Simulation summary

Task: estimate the r2SCAN+rVV10 result for the (10-10) surface of hexagonal CoMoAs2 (No. 194) (14.8 Å film).
Answer: work function 4.94 eV

Q: What does DFT-r2SCAN give for the (110) surface of MoRh3Zn2 (P4/mmm) (6.0 Å film)?
A: The density of states within about 0.2 eV of the Fermi level is 0.796 states/eV per atom.